## TaFePtPd (space group I-4m2)
MS1 results
net spin moment: 0.50 μB per atom

## Y3Co2Ga (space group P4/mmm), -2.25% isotropic strain within the (001) plane
r2SCAN+rVV10 results
net spin moment: 0.21 μB per atom

## NaGaVO4 (space group I-4)
DFT (LDA) results
net spin moment: 0.14 μB per atom

## Zn2Co2N (space group P4/mmm)
DFT-PBEsol results
net spin moment: 0.24 μB per atom

## Ti2CuZn (space group Cmmm)
DFT (r2SCAN) results
net spin moment: 0.43 μB per atom

## BaNiO3 (space group Pm-3m)
hybrid DFT (HSE06) results
remark: doubtful
net spin moment: 0.00 μB per atom

## Pt3Ni2Au (space group P4/mmm), pressurized to 10 GPa
DFT-PBEsol results
net spin moment: 0.34 μB per atom

## CrC (space group Fm-3m)
DFT (r2SCAN) results
net spin moment: 0.94 μB per atom

## MnSiO3 (space group Pmma)
r2SCAN+rVV10 results
remark: not the ground state
net spin moment: 1.00 μB per atom

## MnAuNi (space group I4mm)
SCAN results
remark: not the ground state
net spin moment: 1.52 μB per atom

## CoCu2In2 (space group P3m1), pressurized to 16 GPa
r2SCAN+SOC results
net spin moment: 0.27 μB per atom

## ErHBr2 (space group P63/mmc)
HSE06+D3(BJ) results
net spin moment: 0.75 μB per atom

## Mn3FeCo2Ni2 (space group C222)
DFT (r2SCAN) results
remark: doubtful: it relaxed to a cell whose proportions differ from the given one's by over 8%
net spin moment: 2.31 μB per atom

## BaSrMnWO6 (space group F-43m)
DFT (r2SCAN) results
net spin moment: 0.50 μB per atom

## HfMn2Pt9 (space group P-3m1)
DFT (LDA) results
net spin moment: 0.70 μB per atom

## NiZrF6 (space group Fm-3m), -1.5% isotropic strain within the (001) plane
DFT (r2SCAN) results
net spin moment: 0.25 μB per atom

## CsLiMnTe2 (space group I-4m2), -1.6% isotropic strain within the (001) plane
hybrid DFT (HSE06) results
remark: not the ground state
net spin moment: 1.00 μB per atom

## CuCrO2 (space group Cmcm), under uniaxial strain of -3% in the [100] direction
DFT-PBEsol results
net spin moment: 0.00 μB per atom

## Cu3Au-type Mn3Ge, under uniaxial strain of +1.2% in the [001] direction
DFT-PBEsol results
net spin moment: 1.25 μB per atom
measured: unstrained Mn3Ge (D0_22, I4/mmm): saturation moment per atom 0.23 μB (298 K, composition Mn3.4Ge)

## Heusler Co2MnSb, pressurized to 3 GPa
hybrid DFT (HSE06) results
net spin moment: 1.50 μB per atom

## Cu3Au-type Mn3Pt, under uniaxial strain of +1.2% in the [110] direction
DFT (LDA) results
net spin moment: 2.59 μB per atom

## A-Gd2O3
TASK results
net spin moment: 2.80 μB per atom

## TbRu2B2 (space group I4/mmm)
vdW-DF-cx+U results
net spin moment: 1.22 μB per atom

## HfVI6 (space group C2/m), -0.75% isotropic strain within the (0001) plane
HSEsol results
net spin moment: 0.00 μB per atom